Calculated properties

| Compound | Symmetry | Case | Method | Remark | Substitutional energy [eV] |
|---|---|---|---|---|---|
| H3Sn2PCO3Cl2 | P-1 | Si_P center, 1/4 substitution | r²SCAN+rVV10 | doubtful: it includes the strain energy of another functional's geometry | 1.05 |
| Co1 Mo1 Ti2 | Fm-3m | vanadium-on-Ti substitution, 1/16 substitution | r²SCAN | - | 0.02 |
| InAlAsSb | R3m | Sn substituting for Sb (next to 1 Al and 3 In), 1 in 8 | PBEsol | - | 0.52 |
| Cu2HfSe3 | P-1 | I substituting for Se (next to 3 Cu and 3 Hf), 1 in 12 | r²SCAN+rVV10 | - | 1.65 |
| HHgOF | P212121 | Cd substituting for Hg, 1 in 8 | LDA | doubtful: it includes the strain energy of another functional's geometry | -1.76 |
| Ir4 Nb5 Zn1 | P4/mmm | vanadium-on-Nb substitution (site 2 of 3), 1/20 substitution | PET-MAD-S 1.6 (machine-learned potential) | - | 0.22 |
| FePd2Ni7 | P2/m | Cu substituting for Pd, 1 in 6 | r²SCAN | - | -0.05 |
| alpha-Mg2C3 | - | Re_Mg center, 1/16 substitution | r²SCAN | - | 4.47 |